crystal, symmetry, system, functional, remark, result, lab value
CuPb2O2Cl2, "I4/mmm, tetragonal", -, r2SCAN+rVV10, -, density of states within about 0.2 eV of the Fermi energy 0.141 states/eV per atom, -
KHgH3, Pm-3m, -, PBEsol, -, Poisson's ratio (Voigt–Reuss–Hill average) 0.305; aggregate compressional wave velocity VP 3.535 km/s; aggregate shear-wave velocity VS 1.874 km/s; Debye temperature from elastic constants 263.8 K, -
AlGa2B2As5, "R3m, rhombohedral", "20% unlike-species pairs, R3m ordering", SevenNet-0 (machine-learned potential), -, energy measured from that of the R3m ordering with an unlike-pair fraction of 40% 6.293 meV atom⁻¹, -
Hg3Pb2SSe4, "R3m, rhombohedral", -, LDA, "doubtful: the cells may differ in a second way, such as a distortion that only some of them made, so their differences needn't come from the stated change", calculated bandgap energy 0.4 eV, -
Zr3SiO8, "I-42m, tetragonal", -, r2SCAN, -, E_f -3.5 eV/atom, -
SnZr4C2Se, "P-6m2, hexagonal", -, r2SCAN, -, lattice parameter a 3.430 Å; unit cell dimension c 13.61 Å; mass density 7.027 g/cm3; mean nearest-neighbour distance 2.483 Å, -
YSi2, P6/mmm, +2% uniaxial strain along [0001], HSE06, -, calculated bandgap energy 0.0 eV, "unstrained YSi2 (phase not stated): band gap 0 eV (metallic, no gap)"
MnMoIr6, P-6m2, spins parallel, PBEsol, -, V/N 14 Å^3/atom, -
Mg3Cd4S2Se5, "R3m, rhombohedral", -, r2SCAN, -, V/N 21 Å^3/atom, -
ordered In0.8Al0.2P, "I-4m2, tetragonal", -, PBEsol, -, V/N 24 Å^3/atom, -
HfSc2CdO6, "P-6m2, hexagonal", -, mBEEF, -, reflectance (589 nm) 11.00 %; refractive index at 589 nm 1.992; extinction coefficient at 589 nm 0.024; refractive index at 193 nm 2.317; extinction coefficient at 193 nm 1.139, -
P4SO6, "P21/c, monoclinic", under 2 GPa pressure, HSE06+D3(BJ), -, V/N 14 Å^3/atom, -
Ag2TeCl6, "R-3, rhombohedral", biaxially strained by -1% in the (11-20) plane, r2SCAN+D3(BJ), -, strain-induced change in total energy 0.631 meV atom⁻¹; mean in-plane stress (negative in compression) -0.281 GPa, -
marcasite FeS2, -, -, TPSS, -, calculated bandgap energy 1.0 eV, -
BBr3, "P63/m, hexagonal", under 8 GPa pressure, PBEsol+D3, -, VRH shear modulus G 24.33 GPa; isotropic Young's modulus in the Voigt–Reuss–Hill (VRH) scheme 62.84 GPa; elastic stiffness c11 100.5 GPa; elastic stiffness c12 30.73 GPa; elastic stiffness c13 28.55 GPa, -
Pd6MnTa, "P4/mmm, tetragonal", under 5 GPa pressure, r2SCAN, -, density of states within about 0.2 eV of the Fermi energy 0.282 states/eV per atom; spin polarisation of the electronic states near the Fermi level 19.44 %; maximum spin magnetic moment on a single atom 4.330 μB; orbital moment m_orb of the most strongly magnetic element 0.010 μB, -